We ran rev-vdW-DF2 on r2SCAN+rVV10 geometries on the reaction Si-CH3 + HCl → Si-Cl + CH4 of one molecule with one Si-CH3 bond in organosilicate glass (SiCOH) with two methyl groups to three Si (modelled as Si27C18O45H54) (at one 1.84 Å bond picked for a low transition state, with the attacked Si bonded to 3 O and 1 C, and the leaving C to 3 H and 1 Si at angles of 109°, 112° and 112° to the bond) (remark: not checked against measurements; the glass is a bond-switching model) and found that its ΔE(free molecule + empty glass → pre-reaction complex) is -0.36 eV.
When thermal ALD of Mo on Mo(110) using Mo(N(CH3)2)4 and H2 (doses: 10 Pa for 2 s then 100 Pa for 10 s, with 5 s purges) is calculated with a mean-field microkinetic model on r2SCAN+rVV10//rev-vdW-DF2 (worse than guessing on published processes) (remark: this model missed its lab check; the model has no sink for the precursor's carbon, so any that stays limits growth; saturation is unsure, as dense layers rebuild the surface; no growth of Mo, with solid C favoured; that may be false, as this functional puts deposition too far uphill; not yet steady), the net Mo gain per ALD cycle at a substrate temperature of 400 °C is 0.0054 atoms/nm².
We ran DD-r2SCAN on Te_{O} in m-zirconia (ground-state configuration in each charge state) (remark: not checked against measurements) and found that its minimum eigenvalue of the elastic dipole tensor P(q = +2), electron chemical potential at the VBM (positive for a defect that expands the host) is 19.6 eV, its P2 (principal elastic dipole components ordered P1 ≤ P2 ≤ P3, positive = expansive), q = +2, EF = E_VBM is 22.3 eV and its P1 in the +2 charge state for EF = Ev (elastic dipole principal values ordered P1 ≥ P2 ≥ P3, positive for dilatation of the crystal) is 28.6 eV.
When H2O adsorbed on a full inhibitor layer of methanethiol (bound by MeSH → CH3S* + ½ H2; 6.1 per nm²) on clean Cu(111) (1.48 nm² slab cell, gas phase at 10 Pa) is calculated with transition-state theory on optB88-vdW//r2SCAN+rVV10 (remark: r2SCAN+rVV10 missed its lab check on layers' densities and losses), the log10 of the fractional coverage of physisorbed or chemisorbed intact molecules in equilibrium with the gas at 250 °C, not counting reactions is -7.6.
We ran ωB97M-V//ωB97X-D3(BJ) on gaseous TiBr4 (name: titanium tetrabromide) and found that its ΔE for cation relaxation from the neutral equilibrium structure is -0.43 eV and its energy change of the anion on relaxation from the neutral geometry is -0.48 eV.
When the aqueous H2O2 + Hf(OH)3(NHHf(OH)3) reaction that gives Hf(OH)3(OOH) + Hf(OH)3(NH2) (undissociated species, c = 1 mol/L, pure H2O as implicit solvent only) is calculated with ωB97M-V/SMD//B3LYP-D4 (remark: checked against only a few measurements), the reaction free energy at 25 °C is -56.1 kJ/mol and the electronic reaction energy is -61.1 kJ/mol.
We ran r²SCAN on La substituting for Hf in a TaC(001)/monoclinic HfO2(001)/TaC(001) stack (interface #1, 8.4 Å from the electrode's outermost atomic layer, in the monoclinic phase of HfO2, CN = 7 (O), 7.5×10¹³/cm²) (remark: one site in one model) and found that its charge state q(EF = EF,electrode) is -1 e, its Bader charge transfer from defect to electrode, in electrons gained by the electrode is -0.35, its Bader partial charge of La is 2.15 e and its distance from the La atom to its nearest bonded neighbour, O is 2.23 Å.
We ran r2SCAN + a Boltzmann size-effect model on alpha-diplatinum silicide (single-crystalline, (111) top surface, I ∥ [1-10], specularity parameter p = 0 at all surfaces) (remark: not checked against measurements; its bulk resistivity comes from a calculation that missed its lab check) and found that its line resistivity at 295 K (5 nm CD, aspect ratio 1) is 48.7 uOhm cm, its line resistivity at 295 K (10 nm CD, aspect ratio 1) is 26.6 uOhm cm and its line resistivity at 295 K (20 nm CD, aspect ratio 1) is 15.4 uOhm cm.
We ran r²SCAN on an O atom (neighbours Ga at 1.86 Å (which has 3 O), In at 2.10 Å (5 O), In at 2.16 Å (5 O); 3.18 Å from the defect) at an O vacancy holding one H (charge 0; as H on metal; the missing O was bonded to 2 In and 1 Ga; nearest metals In at 1.9 Å, In at 2.0 Å, Ga at 2.7 Å, In at 3.4 Å and In at 3.6 Å) in amorphous In-Ga mixed oxide with a molar In-to-Ga ratio of 2:1 (remark: a learned potential made the glass; it may ionize in a larger cell; this form is never the stable one in HSE06) and found that its integrated s spin density within the atom's PAW sphere is 0.004 electrons and its spin-up minus spin-down p occupancy of the atom's PAW sphere is 0.064 electrons.
We ran HSE06 ΔSCF on r2SCAN geometries on the (F_{i} + O_{i}) complex in zinc blende SiGe (space group F-43m) (an ordered alloy, charge -1, atom: F with 1 Si at 1.78 Å, part of the defect) (remark: such values missed their lab check, which had only other elements; one k-point can split like atoms by about 0.3 eV) and found that its F 1s core-level shift with respect to the fluorine interstitial in the -1 charge state is 0.41 eV.
We ran r²SCAN on Ta5Ga3 (space group I4/mcm) (r2SCAN structure) and found that its ρ₀λ product along a (constant mean free path approximation) is 32.1 ×10⁻¹⁶ Ω m², its resistivity–mean free path product for transport along c, constant-λ approximation is 13.4 ×10⁻¹⁶ Ω m² and its ρ·λ (constant-MFP model, with ρ taken as 3/Tr σ) is 21.9 ×10⁻¹⁶ Ω m².
We ran HSE06 on the (F_{i} + H_{i}) complex in baddeleyite-type hafnium oxide (net magnetization 1 μB (q = -1), 0 μB (q = -2), metastable geometry for q = -1) (remark: one charge is never the lowest (negative U); the pair isn't bound at some charges; the host also self-traps holes; such barriers missed their lab check, and real ones can be far lower) and found that its Marcus barrier height for hole trapping at the defect with charge -2 is 0.11 eV.
We ran HSE06 on r2SCAN+rVV10 geometries on N on the O sublattice at the 180° domain boundary on (010) in polar orthorhombic Hf0.5Zr0.5O2 (Pca2_1, No. 29) (with the tetragonal pattern reversed and the polar layers in register, which is locally Pbca, cations ordered in planes that alternate along c, at +1% biaxial strain across the polar axis, charge -1, defect at (0.25, 0.25, 0.25) of the non-polar parent's cell, 4-fold O site, one defect per 53 Å² of wall) (remark: not checked against measurements; uncorrected for its images' field, which can attract the wall) and found that its domain-wall binding energy of the defect (positive = bound) is 0.046 eV and its abs(E_domain 1 − E_domain 2) of the defect is 0.006 eV.
When an ordered substitutional alloy with Be occupying 1/16 of the Si sites in silicon (space group Fd-3m) (cell formula Si15Be, SG F-43m, charge 0, tensile axis [111], other σij = 0) is calculated with r²SCAN, the transverse strain perpendicular to the loading direction and to [1-10] at 1% tensile strain is -0.2 %, the transverse strain perpendicular to the loading direction and to [1-10] at 2.5% tensile strain is -0.6 %, the transverse strain perpendicular to the loading direction and to [1-10] at 5% tensile strain is -1.3 %, the transverse strain perpendicular to the loading direction and to [1-10] at 7.5% tensile strain is -1.8 %, the transverse strain perpendicular to the loading direction and to [1-10] at 10% tensile strain is -2.1 % and the transverse strain perpendicular to the loading direction and to [1-10] at 12.5% tensile strain is -2.4 %.
When the aqueous cleavage of the Ga-O bond of [Ga(OH)3-OSi(OH)3]⁻ (a cluster model of a silicate of Ga) by acid hydrolysis with H3O⁺ (3 further explicit waters, etchant at 1 mol/L, hydrolysis) is calculated with PBE0-D3(BJ)/SMD//B3LYP-D4 (remark: this method missed its lab check; includes the metal's uptake of water; the metal may hold too few waters; forms with a further bridge, which can be much lower, were left out), the Gibbs free energy of the reactant complex relative to the separated reactants at 25 °C is -31.6 kJ/mol, the Gibbs free energy of activation for Ga–O bond cleavage at 25 °C relative to the separated reactants is 4.7 kJ/mol and the Gibbs free energy of the product complex relative to the separated reactants at 25 °C is -15.2 kJ/mol.
We ran PBE0-D3(BJ)//ωB97X-D3(BJ) on Br atom elimination from HfClBr2 upon gas-phase electron capture to leave the HfClBr⁻ anion (remark: not checked against measurements) and found that its thermochemical threshold at 0 K is 3.25 eV.
We ran rev-vdW-DF2 on one iodine atom incorporated on the aluminum sublattice of RhAl at 4.3 Å below the Al/Rh-terminated (110) face (remark: this method missed its lab check on pure metals) and found that its E_sub (I from HI(g) − ½H2(g), Al to Al(s)) is 6.00 eV.
When Ge_{Ti} in tetragonal barium titanate (space group P4mm) is calculated with r2SCAN with HSE06 band edges (remark: the perfect host is probably unstable at 0 K), the highest stable charge state is 1 e and the lowest thermodynamically stable charge state is 0.00 e.
When 1,3-dimethylimidazol-2-ylidene adsorbed on amorphous SiO2 with 2.1 OSiMe3 and 2.1 OH per nm² (molecularly adsorbed at 0.69 per nm²) is calculated with r2SCAN+rVV10 (remark: distant slab atoms move, so it may depend on the cell's size; one small patch, and a learned potential made the glass; the surface is metastable, as it has a lower form; at best metastable, as a reacted form is lower in r2SCAN+rVV10; a bond of the surface opens), the adsorption-induced deformation energy of the surface is 5.07 eV, the ΔE_def of the adsorbate is 0.22 eV, the adsorbate-surface interaction energy E_int at the adsorbed geometry is -6.08 eV and the change in nonlocal dispersion energy on adsorption is -0.69 eV.
When the reaction H2O(g) → O(surface) + H2(g) on Ru(10-10) surface carrying 1.1 adsorbed oxygen atoms per nm², with no termination before adsorption (cell area 0.92 nm²) is calculated with r2SCAN+rVV10 (remark: this method missed its lab check; its electronic state is in doubt; r2SCAN+rVV10's magnetism here may be an artefact), the average ΔE of reaction over the coverage range from zero to the present coverage is -0.39 eV.
We ran PBE0-D3(BJ)/SMD//B3LYP-D4 on the splitting of SiH2(OH)-Si(SiH3)(GeH3)2 (a cluster standing in for SiGe) at its Si-Si bond by HF in water (extra explicit waters: 3, etchant: 1 M, mechanism: associative) (remark: this method missed its lab check) and found that its Gibbs free energy of the reactant complex relative to the separated reactants at 25 °C is 16.1 kJ/mol, its Gibbs free energy of the first transition state (Si-F bond formation and 2 H transfers) relative to the separated reactants at 25 °C is 56.2 kJ/mol, its G(first intermediate, adduct) − G(separated reactants) at 25 °C is 47.7 kJ/mol, its Gibbs free energy ΔG at 25 °C of the second transition state, in which the Si–Si bond breaks, referenced to infinitely separated reactants is 66.6 kJ/mol, its second-intermediate free energy referenced to the free reactants (bond broken, entering group bonded to the centre, 25 °C) is 47.8 kJ/mol and its Gibbs free energy of the product complex relative to the separated reactants at 25 °C is -64.6 kJ/mol.
We ran binary-encounter-Bethe (BEB) theory on Hartree-Fock orbitals with an ωB97M-V threshold on gaseous Ir(MeCp)(cod) (name: (1,5-cyclooctadiene)(methylcyclopentadienyl)iridium) (remark: not checked against measurements; Hartree-Fock's electronic state may differ from DFT's) and found that its total electron ionization cross section at 8 eV is 0.248 Å², its total electron ionization cross section at 10 eV is 1.05 Å², its total electron ionization cross section at 12 eV is 2.90 Å², its total electron ionization cross section at 15 eV is 6.75 Å², its total electron ionization cross section at 20 eV is 14.8 Å² and its total electron ionization cross section at 30 eV is 26.8 Å².
When an O atom (bonded to 2 In and 1 Ga; to 2 In and 2 Ga without the defect; 2.46 Å from the defect) at an O vacancy (charge +2; the missing O was bonded to 1 In and 2 Ga; nearest metals Ga at 1.7 Å, Ga at 2.1 Å, In at 2.8 Å, Zn at 3.0 Å and Ga at 3.4 Å) in amorphous In-Ga-Zn-O (In:Ga:Zn = 1:4:1) is calculated with r²SCAN (remark: such values missed their lab check; a learned potential made the glass), the nuclear quadrupole coupling constant C_Q of ¹⁷O is 4.17 MHz and the quadrupole asymmetry parameter η is 0.39.
When a free-standing (110) slab, 0.57 nm thick, of copper dialuminide (space group I4/mcm) (ordered nitrogen adsorption at 4.9 atoms/nm² on the upper face of a slab of 5 atomic planes, each side ending in Al initially 1.35 Å from the Al plane beneath) is calculated with RPBE on rescaled r2SCAN geometries, the density of states at the Fermi energy per conductor atom is 0.598 states/(eV atom).